Calculated properties

When V migration by the vacancy mechanism in RuSi (space group Pm-3m) (on Ru's site, paired with a vacancy of Ru, rich limits set by the pure elements or spontaneous vacancies, ignoring other compounds) is calculated with optB86b-vdW on r2SCAN geometries (remark: the same calculation in r2SCAN missed its lab check; an upper bound; diffusion in real samples may be far faster), the activation energy of diffusion with equilibrium vacancies, Ru-rich is 4.52 eV and the activation energy of diffusion with equilibrium vacancies, Si-rich is 3.92 eV.

When Ir diffusion by exchange with a vacancy in cubic titanium carbide (space group Fm-3m) (C-site species + V_C pair, chemical-potential range cut off by elemental precipitation or spontaneous vacancies, stability against other compounds not imposed) is calculated with RPBE on r2SCAN geometries (remark: the same calculation in r2SCAN missed its lab check; diffusion in real samples may be far faster), the activation energy of diffusion with equilibrium vacancies, Ti-rich is 1.77 eV and the activation energy of diffusion with equilibrium vacancies, C-rich is 2.27 eV.

When Os migration by the vacancy mechanism in ScAl (space group Pm-3m) (starting from Os on Sc's site and a vacancy of Sc, whose lowest pair has Os moved to Al's site, rich limits set by the pure elements or spontaneous vacancies, ignoring other compounds) is calculated with PBEsol on r2SCAN geometries (remark: the same calculation in r2SCAN missed its lab check; diffusion in real samples may be far faster), the activation energy of diffusion with equilibrium vacancies, Sc-rich is 2.44 eV and the activation energy of diffusion with equilibrium vacancies, Al-rich is 1.51 eV.

We ran PBEsol on r2SCAN geometries on Ga diffusion by exchange with a vacancy in cubic titanium nitride (space group Fm-3m) (N-site species + V_N pair, chemical-potential range cut off by elemental precipitation or spontaneous vacancies, stability against other compounds not imposed) (remark: the same calculation in r2SCAN missed its lab check; diffusion in real samples may be far faster) and found that its activation energy of diffusion with equilibrium vacancies, Ti-rich is 2.77 eV and its activation energy of diffusion with equilibrium vacancies, N-rich is 5.31 eV.

When In diffusion by exchange with a vacancy in trigonal Al3Ni2 (space group P-3m1) (solute In substituted for Ni plus an Ni vacancy as the starting pair, whose minimum-energy configuration has In on the Al site, rich conditions bounded by the pure elements or by vacancies forming spontaneously, ignoring competing phases) is calculated with DFT-r2SCAN (remark: this method missed its lab check; an upper bound; diffusion in real samples may be far faster), the activation energy of diffusion with equilibrium vacancies, Ni-rich is 3.85 eV and the activation energy of diffusion with equilibrium vacancies, Al-rich is 2.25 eV.

When Mg diffusion by exchange with a vacancy in hexagonal AlTi2N (space group P63/mmc) (replacing aluminum, with an aluminum-site vacancy as its partner) is calculated with RPBE on r2SCAN geometries (remark: the same calculation in r2SCAN missed its lab check; diffusion in real samples may be far faster), the activation energy of diffusion with equilibrium vacancies, referenced to bulk Al is 3.71 eV.

We ran optB86b-vdW on r2SCAN geometries on Pt diffusion by exchange with a vacancy in orthorhombic rhodium silicide (space group Pnma) (Si-site species + V_Si pair, cell setting b < a < c, chemical-potential range cut off by elemental precipitation or spontaneous vacancies, stability against other compounds not imposed) (remark: the same calculation in r2SCAN missed its lab check; an upper bound; diffusion in real samples may be far faster) and found that its activation energy of diffusion with equilibrium vacancies, Rh-rich is 1.68 eV and its activation energy of diffusion with equilibrium vacancies, Si-rich is 3.25 eV.

When Sb diffusion by exchange with a vacancy in cubic ruthenium aluminide (space group Pm-3m) (Al-site species + V_Al pair, chemical-potential range cut off by elemental precipitation or spontaneous vacancies, stability against other compounds not imposed) is calculated with RPBE on r2SCAN geometries (remark: the same calculation in r2SCAN missed its lab check; a structure wasn't relaxed in its final electronic state; the vacancy wasn't relaxed in its final electronic state; diffusion in real samples may be far faster), the activation energy of diffusion with equilibrium vacancies, Ru-rich is 5.05 eV and the activation energy of diffusion with equilibrium vacancies, Al-rich is 6.32 eV.

When Au diffusion by exchange with a vacancy in hexagonal niobium nitride (space group P-6m2) (N-site species + V_N pair, chemical-potential range cut off by elemental precipitation or spontaneous vacancies, stability against other compounds not imposed) is calculated with PBEsol on r2SCAN geometries (remark: the same calculation in r2SCAN missed its lab check; diffusion in real samples may be far faster), the activation energy of diffusion with equilibrium vacancies, Nb-rich is 4.29 eV and the activation energy of diffusion with equilibrium vacancies, N-rich is 6.95 eV.

When Be migration by the vacancy mechanism in TaC (space group Fm-3m) (on Ta's site, paired with a vacancy of Ta, rich limits set by the pure elements or spontaneous vacancies, ignoring other compounds) is calculated with optB86b-vdW on r2SCAN geometries (remark: the same calculation in r2SCAN missed its lab check; the lowest pair isn't fully relaxed; diffusion in real samples may be far faster), the activation energy of diffusion with equilibrium vacancies, Ta-rich is 7.32 eV and the activation energy of diffusion with equilibrium vacancies, C-rich is 6.73 eV.

We ran RPBE on r2SCAN geometries on vanadium diffusion by exchange with a vacancy in hexagonal hafnium (space group P63/mmc) (replacing hafnium, with a hafnium-site vacancy as its partner) (remark: the same calculation in r2SCAN missed its lab check on differences between solutes) and found that its Q with thermal equilibrium vacancies is 2.91 eV and its E_a for diffusion at constant c_v is 0.67 eV.

We ran optB86b-vdW on r2SCAN geometries on K diffusion by exchange with a vacancy in cubic zirconium nitride (space group Fm-3m) (Zr-site species + V_Zr pair, chemical-potential range cut off by elemental precipitation or spontaneous vacancies, stability against other compounds not imposed) (remark: the same calculation in r2SCAN missed its lab check; diffusion in real samples may be far faster) and found that its activation energy of diffusion with equilibrium vacancies, Zr-rich is 6.96 eV and its activation energy of diffusion with equilibrium vacancies, N-rich is 4.14 eV.

We ran optB86b-vdW on r2SCAN geometries on vanadium diffusion by exchange with a vacancy in hexagonal titanium diboride (space group P6/mmm) (Ti-site species + V_Ti pair, chemical-potential range cut off by elemental precipitation or spontaneous vacancies, stability against other compounds not imposed) (remark: the same calculation in r2SCAN missed its lab check; may not be converged with the cell's size; diffusion in real samples may be far faster) and found that its activation energy of diffusion with equilibrium vacancies, Ti-rich is 11.12 eV and its activation energy of diffusion with equilibrium vacancies, B-rich is 7.83 eV.

We ran optB86b-vdW on r2SCAN geometries on V migration by the vacancy mechanism in Zr (space group P63/mmc) (on Zr's site, paired with a vacancy of Zr) (remark: the same calculation in r2SCAN missed its lab check on differences between solutes) and found that its Q with thermal equilibrium vacancies is 2.80 eV and its E_a for diffusion at constant c_v is 0.63 eV.

We ran DFT-r2SCAN on Ag diffusion by exchange with a vacancy in hexagonal palladium silicide (space group P-62m) (Pd-site species + V_Pd pair, chemical-potential range cut off by elemental precipitation or spontaneous vacancies, stability against other compounds not imposed) (remark: this method missed its lab check; diffusion in real samples may be far faster) and found that its activation energy of diffusion with equilibrium vacancies, Pd-rich is 2.78 eV and its activation energy of diffusion with equilibrium vacancies, Si-rich is 1.74 eV.

We ran PBEsol on r2SCAN geometries on Ca migration by the vacancy mechanism in AuAl2 (space group Fm-3m) (on Al's site, paired with a vacancy of Al, rich limits set by the pure elements or spontaneous vacancies, ignoring other compounds) (remark: the same calculation in r2SCAN missed its lab check; may not be converged with the cell's size; diffusion in real samples may be far faster) and found that its activation energy of diffusion with equilibrium vacancies, Au-rich is 1.70 eV and its activation energy of diffusion with equilibrium vacancies, Al-rich is 2.38 eV.